DFT results

- CaCu$_4$Ge$_2$ (calcium copper germanide) (R$\bar{3}$m): r²SCAN V/N 16.0 Å³/atom
- Mg$_2$CrV$_3$O$_8$ (magnesium chromium vanadium oxide) (R$\bar{3}$): r2SCAN+U saturation magnetization 0.24 T
- CoPt3 (R-3m): r²SCAN magnitude of the spin contribution to the cobalt magnetic moment in the presence of SOC 2.19 μ_B, net spin moment with SOC 2.87 μB per formula unit
- IrGe (iridium germanide) (Pnma): r²SCAN lightness (L*) 72, CIELAB a* 1, yellowness (b*) -1, chroma C* 2
- Ca$_2$LaAgTe$_4$ (calcium lanthanum silver telluride) (P2/m): r2SCAN+rVV10 shifted to the HSE06 gap calculated absorption edge offset above E$_g$ 1.06 eV, absorption threshold for vertical transitions at α = 10 μm⁻¹ 2.72 eV, coefficient of direct absorption for 589 nm light 0.46 per μm, ideal PCE at 0.5 μm absorber thickness (direct transitions only) 11.0 %
- Na$_3$UO$_4$ (sodium uranium oxide) (P2/c): r2SCAN+U largest local spin moment inside an integration sphere 0.87 μ_B
- C$_{26}$H$_{42}$N$_4$ (P$\bar{1}$): r2SCAN+rVV10 C24 0.2 GPa, C25 0.3 GPa, C26 2.2 GPa, C34 3.1 GPa, C35 -0.5 GPa, C36 -0.5 GPa
- LiCrPO$_4$ (P2$_1$/m): r2SCAN+U paramagnetic Curie–Weiss temperature -260 K
- Y-Cr-Pd compound Y$_3$CrPd$_{12}$ (P4/mmm): r²SCAN number of 4d electrons per yttrium atom in filled states 2.0, normalized first moment of the occupied Y 4d projected density of states about E$_F$ -2.85 eV, number of 3d electrons per chromium atom in filled states 4.8, normalized first moment of the occupied Cr 3d projected density of states about E$_F$ -1.73 eV, number of 4d electrons per palladium atom in filled states 9.4, normalized first moment of the occupied Pd 4d projected density of states about E$_F$ -2.61 eV
- RbNaInCl$_3$ (rubidium sodium indium chloride) (P2$_1$/m): r2SCAN+rVV10 average QTAIM atomic volume of Rb 27.8 Å3, average QTAIM atomic volume of Na 10.1 Å3, average QTAIM atomic volume of In 34.4 Å3, average QTAIM atomic volume of Cl 35.5 Å3
- Y2Rh3IrSi4 (P-4m2): r²SCAN 4d-projected local density of states at the Fermi level per eV per yttrium atom 0.80, 4d-projected local density of states at the Fermi level per eV per rhodium atom 0.41, 5d-projected local density of states at the Fermi level per eV per iridium atom 0.31, 3p-projected local density of states at the Fermi level per eV per silicon atom 0.37
- Lu-Ni-Zn compound LuNiZn$_4$ (P$\bar{6}$m2): r²SCAN average partial charge on lutetium by Bader partitioning 1.62 e, average partial charge on nickel by Bader partitioning -0.66 e, average partial charge on zinc by Bader partitioning -0.24 e
- CdIn$_2$Po$_4$ (I$\bar{4}$): r2SCAN+rVV10 m$_e$* 0.04 m_0
- layered perovskite La$_2$Ag$_2$Ti$_3$O$_{10}$: r²SCAN heat of formation -2.93 eV atom⁻¹
- Ru$_9$Zn$_7$Sb$_8$ (ruthenium zinc antimonide) (Fm$\bar{3}$m): r²SCAN free-carrier plasma frequency 2.01 eV, r.m.s. Fermi speed 2.80 ×10⁵ m/s, resistivity–mean free path product (ρλ) 38.8 ×10⁻¹⁶ Ω m²
- YRu$_2$Zn$_2$C (yttrium ruthenium zinc carbide) (P4/mmm): r²SCAN V/N 15.0 Å³/atom
- Y$_2$CuInSe$_4$ (yttrium copper indium selenide) (Cmcm): r2SCAN+rVV10 average QTAIM atomic volume of Y 15.2 Å3, average QTAIM atomic volume of Cu 14.3 Å3, average QTAIM atomic volume of In 26.8 Å3, average QTAIM atomic volume of Se 32.1 Å3
- Gd-Cu-In compound GdCuIn (P$\bar{6}$2m): r²SCAN free-carrier plasma frequency 3.14 eV, r.m.s. Fermi speed 4.25 ×10⁵ m/s, resistivity–mean free path product (ρλ) 22.9 ×10⁻¹⁶ Ω m², lowest Drude plasma frequency 2.78 eV, plasma frequency along the direction where it is highest 3.76 eV, resistivity–mean free path product along the best axis 15.5 ×10⁻¹⁶ Ω m²
- CsLu$_2$Cu$_3$Se$_5$ (cesium lutetium copper selenide) (Cmcm): r²SCAN band center ε_3d − E$_{VBM}$ of occupied Cu states -1.96 eV, number of 4p electrons per selenium atom in filled states 4.8, band center ε_4p − E$_{VBM}$ of occupied Se states -3.30 eV
- Ca2Au4In3 (Cmce): r²SCAN real relative permittivity (n² − k²) at 633 nm -17, ε″(633 nm) 15
- V$_3$RhN (vanadium rhodium nitride) (Pm$\bar{3}$m): r²SCAN spectral position of the reflectivity minimum 550 nm, reflectivity at the bottom of the spectral dip 56 %
- Hf$_3$AuC (hafnium gold carbide) (Cmcm): r²SCAN absorptive part of the interband relative permittivity at 3 eV 7.7, absorptive part of the interband relative permittivity at 5 eV 7.2
- KLiI2Br6 (P1): r2SCAN+rVV10 heat of formation -0.72 eV atom⁻¹
- TbAs (Fm-3m): r²SCAN lightness (L*) 66, CIELAB a* 2, yellowness (b*) 0.00, chroma C* 2